Simulation summary

Formula	Symmetry	Theory	Remark	Result
Cd₂GeO₆Sn	R3	LAK	doubtful: it includes the strain energy of another functional's geometry	energy of formation -1.69 eV/atom
CuNi₂O₆Te	R3	PBE	-	density 6.224 g/cm³; mean distance to the nearest neighbour 2.002 Å; lattice constant a 5.149 Å; lattice constant c 14.10 Å; mean distance from the Cu site to its 6 nearest neighbours 2.174 Å